Within HSE06, rhombohedral GaO<sub>3</sub>Sc in R-3c, No. 167 is found to have a calculated band gap of 5.58 eV.
Within PET-OMat-S+D3(BJ) (machine-learned potential), TeAsI in C2/m is found to have a G<sub>VRH</sub> of 5.93 GPa, an isotropic Young's modulus in the Voigt–Reuss–Hill (VRH) scheme of 16.21 GPa and a Voigt-Reuss-Hill Poisson ratio ν<sub>VRH</sub> of 0.367.